Task: estimate the BLYP result for MoPt4Ni3 intermetallic (I4/mmm) (remark: doubtful: it includes the strain energy of another functional's geometry).
Answer: heat of formation -0.10 eV atom⁻¹

Q: What does MACE-MPA-0 (machine-learned potential) give for cobalt nickel telluride (Co5NiTe8) (F-43m)?
A: The heat of formation is -0.20 eV atom⁻¹.

Q: What does LAK give for SnAgCs2Br5Cl (I4mm) (remark: doubtful: it includes the strain energy of another functional's geometry)?
A: The heat of formation is -1.48 eV atom⁻¹.

Q: What does AM05 give for CrCo5Cu2 intermetallic (I4/mmm) (remark: doubtful: it includes the strain energy of another functional's geometry)?
A: The heat of formation is 0.15 eV atom⁻¹.